First-principles data

RPBE ΔSCF on r2SCAN+rVV10 geometries predicts that a C atom (bonded to 2 C and N) of intact adsorbed aniline on TiSi2(001) (Strukturbericht C54, clean surface) (surface coverage 0.64 nm⁻²) (remark: its lab check passed, but had no case like this; the thin slab distorts; the surface is metastable, as it has a lower form; a bond of the surface opens) has a C 1s binding energy (referenced to the Fermi level, calibrated to one measured line) of 285.85 eV.
DFT-r2SCAN predicts that cubic W (Im-3m, No. 229) ((100) biaxial tension, equal in-plane strains, zero out-of-plane normal stress) has an interatomic distance of the W-W neighbours stretched most by the load at 0% biaxial strain of 3.167 angstrom, an interatomic distance of the W-W neighbours stretched most by the load at 0.8% biaxial strain of 3.192 angstrom, an interatomic distance of the W-W neighbours stretched most by the load at 2% biaxial strain of 3.230 angstrom, an interatomic distance of the W-W neighbours stretched most by the load at 4% biaxial strain of 3.294 angstrom, an interatomic distance of the W-W neighbours stretched most by the load at 6% biaxial strain of 3.357 angstrom and an interatomic distance of the W-W neighbours stretched most by the load at 8% biaxial strain of 3.420 angstrom.
HSE06 ΔSCF on r2SCAN geometries gives a Ga atom (neighbours O at 1.83, 1.87 and 1.91 Å; H at 1.54 Å; nearest metal Ga at 3.10 Å; 1.54 Å from the defect) at interstitial H (charge -1; as H on metal; nearest metals Ga at 1.5 Å, Ga at 1.9 Å, Ga at 2.9 Å, Ga at 3.2 Å and Ga at 3.3 Å) in a-Ga2O3 (remark: not checked against measurements; a learned potential made the glass; usually not the lowest form at this charge; without the cell's charged background, about 0.2 eV higher per unit of positive charge) a Ga 2p core-level shift (CLS) from the mean Ga binding energy in the pristine film of -0.17 eV.
DFT-r2SCAN predicts that interstitial fluorine in amorphous indium zinc oxide (In:Zn = 1:5) (at a site where it rests at charge -1 as a fluoride ion, with F bonded to Zn at 2.03 Å, Zn at 2.13 Å, Zn at 2.46 Å, Zn at 2.47 Å, In at 2.63 Å, Fermi level at the conduction band minimum, against ½F2) (remark: a learned potential made the glass; not checked against measurements; one site in one model; includes a lasting rearrangement of the glass) has a defect formation energy E^f[X^q] for q = -1 of -2.65 eV.
DFT-PBEsol predicts that adsorbed atomic C on the (0001) surface of Ru (P63/mmc) (unreconstructed, with the A step (close-packed, with a square microfacet), on the vicinal (01-19) surface with terraces 10.5 Å wide on average, between A and B steps in turn, one C per 8.1 Å of step, with C at the step, in an hcp hollow, bonded to 2 Ru of the step's edge and 1 Ru of the terrace) has a height relative to the unrelaxed step edge of 0.84 angstrom, a Δx from the unrelaxed step edge (+x towards the lower terrace) of -0.70 angstrom and a minimum C-Ru distance of 1.91 angstrom.
DFT (LDA) gives polar Pca2₁ ZrO2 with cation-site fractions of 12.5% Sc and 12.5% Nb (σ = 0, Zr24Sc4Nb4O64 SQS (one configuration), homogeneous P reversal through P4_2/nmc) (remark: not checked against measurements) an E_reversed − E_initial (dopants fixed in place) of -0.7 meV per formula unit and a P_s along c (ΔP/2) of 57.9 μC cm⁻².
DD-r2SCAN predicts that a Fe-for-Hf substitution in baddeleyite-type HfO2 (net spin moment: 6 μB for charge +2, 5 μB for charge +1) (remark: the same atoms are lower as another defect; the spin is unsure) has a configuration coordinate displacement ΔQ for the +2/+1 transition of 3.14 amu^½ Å and a ΔR_max between charge states +2 and +1 of 0.15 angstrom.
r2SCAN-D4/SMD//B3LYP-D4 predicts that the aqueous oxidation of the Ga-N bond of GaCl2(H2O)-NH2 (a cluster model of GaN) by Br2 (3 further explicit waters, etchant at 1 mol/L) (remark: this method missed its lab check; includes the metal's uptake of water; the metal may hold too few waters) has a G(reactant complex) − G(separated reactants) at 25 °C of 23.7 kJ mol⁻¹ and a Gibbs free energy of the product complex relative to the separated reactants at 25 °C of 23.5 kJ mol⁻¹.